Calculated properties

At the PBE0-D3(BJ) level, the gas-phase reaction HfCl4(CO) → HfCl4 + CO shows a R(Hf-C_LG) in the reactant, LG = leaving group of 2.542 Å, a total Wiberg-Mayer bond order to the leaving ligand of 0.30, a relaxed bond force constant k_relaxed for the bond that dissociates of 40 N/m, a q_Bader(leaving ligand) in the reactant of 0.01 e and a vertical electronic dissociation energy (unrelaxed fragments) of 46 kJ/mol.